[r²SCAN] monoclinic AgPHSF (P21/c, No. 14): shear modulus μ = 11 GPa, Young's modulus = 28 GPa
[r²SCAN] orthorhombic Ti3MoSiB7 (Cmcm, No. 63): shear modulus μ = 240 GPa, Young's modulus = 552 GPa